Tl3SbS4 (No. 2) was studied in HSE06 with spin–orbit coupling, where its n_i at 900 K equals 9.4e+14 per cm³.